rMS-RPBEl predicts that the (110) surface plane of Fe-Al compound FeAl (Imma) (film 9.6 angstroms in thickness) (remark: doubtful: it includes the strain energy of another functional's geometry) has a surface energy γ of 2.09 J/m^2. r2SCAN gives the (001) surface plane of scandium cobalt tin germanide (ScCo4Sn2Ge4) (I-42m) (film 12.4 angstroms in thickness) a surface energy γ of 1.33 J/m^2. rigid-ion Morse (force field) predicts that a monoclinic ZrO2(110) slab (P2_1/c) (film 3.6 angstroms in thickness) has a surface energy γ of 2.19 J/m^2. When ZrO2 (monoclinic, P21/c) is measured, the mean surface energy is 3.4 J/m² (surface enthalpy, anhydrous surface, averaged over facets, calorimetry on nanoparticles). SevenNet-0 (machine-learned potential) predicts that a Cs2OsO2F4(010) slab (C2/m) (film 6.3 angstroms in thickness) has a surface energy γ of 0.28 J/m^2. PBEsol gives the (010) surface plane of vanadium manganese germanide (V5Mn6Ge) (Cmmm) (film 12.0 angstroms in thickness) (remark: doubtful) a surface energy γ of 3.57 J/m^2. PET-OMAD-S (machine-learned potential) predicts that a Pb4S3Se(100) slab (Pmmn) (film 6.3 angstroms in thickness) has a surface energy γ of 0.66 J/m^2. PET-OMat-S (machine-learned potential) gives the (001) surface of NiV2O6 (C2/c) (5.3 Å film) a surface energy γ of 0.57 J/m^2. TPSS predicts that an IrPTe(001) slab (P2_1/c) (film 12.1 angstroms in thickness) (remark: doubtful: it includes the strain energy of another functional's geometry) has a surface energy γ of 0.96 J/m^2. r²SCAN+rVV10 predicts that the (010) surface of Ti3Ir2NiIn2Al (Amm2) (6.3 Å film) has a surface energy γ of 2.20 J/m^2. r2SCAN predicts that the (010) surface plane of Ca-Cu-In compound CaCuIn2 (Cmcm) (film 5.3 angstroms in thickness) has a surface energy γ of 0.73 J/m^2. HSE06 gives the (11-20) surface plane of potassium lutetium oxide (KLuO2) (P6_3/mmc) (film 6.7 angstroms in thickness) a surface energy γ of 1.03 J/m^2. PET-OMat-S (machine-learned potential) gives a La2Sc2Sb2P(100) slab (I4/mmm) (film 4.8 angstroms in thickness) a surface energy γ of 0.63 J/m^2. BLYP gives a Cd4S3Te(010) slab (Cm) (film 6.4 angstroms in thickness) (remark: doubtful: it includes the strain energy of another functional's geometry) a surface energy γ of 0.21 J/m^2. PET-OMAD-S (machine-learned potential) gives the (010) surface of HfRuSi (Pnma) (6.1 Å film) a surface energy γ of 2.56 J/m^2. SevenNet-0 (machine-learned potential) gives the (110) surface plane of Fe-Co-Pt-Ni compound FeCo2Pt3Ni2 (P4mm) (film 3.8 angstroms in thickness) a surface energy γ of 1.79 J/m^2. MS1 predicts that the (100) surface plane of Pd-Au compound PdAu (Pmma) (film 9.3 angstroms in thickness) (remark: doubtful: it includes the strain energy of another functional's geometry) has a surface energy γ of 1.15 J/m^2. MS1 gives the (110) surface plane of cesium silver rhodium fluoride (Cs2AgRhF6) (Fm-3m) (film 12.4 angstroms in thickness) (remark: doubtful: it includes the strain energy of another functional's geometry) a surface energy γ of 0.35 J/m^2. PET-OMAD-S (machine-learned potential) gives the (010) surface plane of Ti-V compound TiV3 (Cmcm) (film 8.6 angstroms in thickness) a surface energy γ of 2.16 J/m^2. SevenNet-l3i5+D3(BJ) (machine-learned potential) gives the (110) surface plane of Ta-Rh-Cu-Ga compound TaRhCuGa (F-43m) (film 6.5 angstroms in thickness) a surface energy γ of 2.01 J/m^2. WC gives a B1 YSe(001) slab (film 14.2 angstroms in thickness) a surface energy γ of 0.50 J/m^2. MACE-MPA-0 (machine-learned potential) gives the (001) surface of Mg5Ga2 (C2/c) (4.5 Å film) a surface energy γ of 0.66 J/m^2. PBEsol predicts that the (11-20) surface plane of indium gallium aluminum phosphide (InGa2AlP4) (P3m1) (film 3.9 angstroms in thickness) has a surface energy γ of 0.63 J/m^2. PBEsol gives the (11-20) surface of Lu2Te3 (R-3) (11.0 Å film) a surface energy γ of 0.61 J/m^2. PBEsol gives the (001) surface plane of zirconium tantalum carbide (ZrTaC2) (P4/nmm) (film 9.1 angstroms in thickness) a surface energy γ of 1.76 J/m^2.